At the DFT-r2SCAN level, an extra Be atom in organosilicate glass (SiCOH) with CH₂ as a quarter of its bridges (charge q = 0, average of all cells) (remark: the glass is a bond-switching model) shows a Bader charge on the beryllium (Be) atom before migration of 1.71 e, a total magnetic moment in the initial state of migration of 0.0 μ_B, a nearest-neighbour distance of Be in the initial state of migration of 1.37 angstrom and a strain energy of the amorphous host at the initial state of the hop of 5.56 eV. At the DFT-r2SCAN level, an In atom (bonded to 6 O; 3.57 Å from the defect) at an O vacancy holding two H (charge 0; as two H on metals; the missing O was bonded to 3 In and 1 Ga; nearest metals In at 2.1 Å, Ga at 2.2 Å, In at 2.3 Å, In at 2.4 Å and In at 3.3 Å) in amorphous In-Ga mixed oxide with a molar In-to-Ga ratio of 3:1 (remark: not checked against measurements; a learned potential made the glass; with the core hole its sign may differ) shows an In 1s BE shift (initial state only) vs. mean In BE of the defect-free film of 0.10 eV and an initial-state chemical shift of the In 1s XPS binding energy from the same atom's defect-free value of 0.07 eV. At the CCSD(T) with measured sublimation enthalpies level, the reaction Ru(Me-amd)2(CO)2(g) + 1/3 O3(g) → Ru(s) + 2 CH3NC(CH3)NCH2(g) + 2 CO(g) + H2O(g) (Me-amd: N,N'-dimethylacetamidinate) shows an enthalpy of reaction at 298 K of 0.47 eV. At the HSE06 on r²SCAN geometries level, an O atom (bonded to 1 Ga and 3 Zn; 2.59 Å from the defect) at an O vacancy (charge +2; the missing O was bonded to 1 Ga and 2 Zn; nearest metals Zn at 2.0 Å, Zn at 2.7 Å, Ga at 2.7 Å, Zn at 2.8 Å and Zn at 3.0 Å) in amorphous Ga-Zn mixed oxide with a molar Ga-to-Zn ratio of 1:5 (remark: such values missed their lab check; a learned potential made the glass; includes a lasting rearrangement of the glass) shows a C_Q(¹⁷O) of 3.35 MHz.